r2SCAN+rVV10 run on hydroxylated (001) face of monoclinic-phase ZrO2 with bridge-bonded OH at an areal density of 7.5 nm⁻², band of the O-H stretch of hydrogen-bonded OH bonded to two Zr (the lower in wavenumber of 2 such; one mode per cell) at the reacting site after the step O-H* + SiMe3(NMe2) → O-SiMe3* + HNMe2, supercell cross-section 1.1 nm² (remark: the product may have lower forms) finished: bond length averaged over the stretching bonds = 0.984 Å, longitudinal Cartesian force constant between the bonded atoms = 39.1 eV/Å², H···O H-bond distance = 1.86 Å
r2SCAN meta-GGA run on a Ge dangling bond (backed by three Ge) near the interface of GeO2 on Ge(001), 0.9 Å into the Ge from interface 1, total charge 0, reaction: among the atoms of Ge• + NH3, a step that breaks Ge-Ge and N-H and forms Ge-H and Ge-N (remark: one path at one site in one model; a more direct path may be much lower; may include a change elsewhere in the stack; more than one step, with one saddle converged; only H's modes are counted; not checked against measurements) finished: ZPE(TS) − ZPE(initial state), H isotope = -0.201 eV, ZPE correction to the forward barrier (D) = -0.142 eV, ZPE(transition state) − ZPE(final state) for hydrogen = -0.051 eV, zero-point vibrational energy correction to the reverse activation barrier, deuterium isotope = -0.036 eV, zero-point energy of the products minus that of the reactants, with hydrogen = -0.150 eV, ZPE correction to the reaction energy (D) = -0.106 eV